First-principles data

compound; space group; system; method; result
S8 V5; C2/m, monoclinic; (110) face; r²SCAN; γ_surf 0.45 J/m^2
Cd1 In4 S4 Se4 Zn1; F-43m, cubic; -; r2SCAN+rVV10; calculated bandgap energy 1.30 eV
RbKHfO2(O2); P21/c; -; r²SCAN; volume per atom 17.1 Å3/atom
Hf5Zr2N2; C2/m; (010) surface; r²SCAN; γ_surf 1.70 J/m^2